DFT results

According to r²SCAN+rVV10 shifted to the HSE06 gap, monoclinic SbBO₃ (C2/c, #15) has a refractive index at 589 nm (at 6° from a) of 1.90, a refractive index at 589 nm (along b) of 1.95 and a refractive index at 589 nm (nearly perpendicular to the ab plane) of 1.99.